Simulation summary

Task: estimate the vdW-DF result for N$_2$SiZn in R3m, rhombohedral (+1.5% equibiaxial strain in (0001)).
Answer: calculated energy band gap 0.51 eV

Q: What does PET-OMAD-S (machine-learned potential) give for B$_2$Co$_2$Y in I4/mmm, tetragonal?
A: The bulk modulus K is 150 GPa.